DFT results

Formula  Symmetry  Case  Theory  Remark  Result
RhAl  Pm-3m, cubic  in tension along [110], other stresses relaxed  DFT-r2SCAN  -  volumetric strain at a tensile strain of 1% 0.5 %; volumetric strain at a tensile strain of 2.5% 1.3 %; volumetric strain at a tensile strain of 5% 2.7 %; volumetric strain at a tensile strain of 7.5% 4.2 %
Ru  P63/mmc  ordered alloy with Mg on 1 of 16 Ru sites, neutral Ru15Mg cell of symmetry P-6m2, in tension along [0001], other stresses relaxed  DFT-r2SCAN  run without spin, though a magnetic state lies lower at the highest stress  volumetric strain at a tensile strain of 15% 8.7 %; volumetric strain at a tensile strain of 17.5% 10.1 %; volumetric strain at a tensile strain of 20% 11.5 %
ZrN  Fm-3m  in uniaxial strain normal to (110), lateral lattice held  DFT-r2SCAN  past the first instability in r2SCAN  volumetric strain at a tensile strain of 18% 18.0 %; volumetric strain at a tensile strain of 21% 21.0 %; volumetric strain at a tensile strain of 24% 24.0 %; volumetric strain at a tensile strain of 27% 27.0 %; volumetric strain at a tensile strain of 30% 30.0 %; volumetric strain at a tensile strain of 33% 33.0 %
CoAl  Pm-3m, cubic  in biaxial tension in (111), equal strains in the plane, free along its normal  DFT-r2SCAN  run without spin, though a magnetic state lies lower at the highest stress  ΔV/V0 at 0.8% biaxial strain 1.3 %; ΔV/V0 at 2% biaxial strain 3.2 %; ΔV/V0 at 4% biaxial strain 6.6 %; ΔV/V0 at 6% biaxial strain 10.2 %; ΔV/V0 at 8% biaxial strain 13.9 %; ΔV/V0 at 10% biaxial strain 17.7 %